DFT results

V5Co8 (space group R-3m), (10-11) surface, 3.9 Å film by PBEsol+DMFT → long-time d-shell moment in the paramagnet (maximum over sites) 0.559 μB, largest instantaneous d-shell magnetic moment 2.032 μB, effective mass enhancement 1.767
(010) orthorhombic ordered Zr0.4Ti0.6N surface (space group Immm, #71), d_slab = 6.6 Å by LDA (remark: doubtful: it includes the strain energy of another functional's geometry) → surface energy per unit area 1.77 J/m2
trigonal Te6 Ti2 Zr1 (space group P-31m, #162) by HSE06 (remark: doubtful: it includes the strain energy of another functional's geometry) → heat of formation -0.90 eV per atom
EuMoO4 (space group I41/a), (001) surface, 8.6 Å film by r2SCAN → IP 3.77 eV